First-principles data

formula  functional  remark  minimum energy thermochemically required for the reaction at 0 K [eV]
gas-phase dissociative ionization e⁻ + ZrCl(NMe2) → Zr(NMe2)⁺ (rearranged) + Cl + 2 e⁻  ωB97M-V//ωB97X-D3(BJ)  not checked against measurements; a ground state's spin is unsure  10.92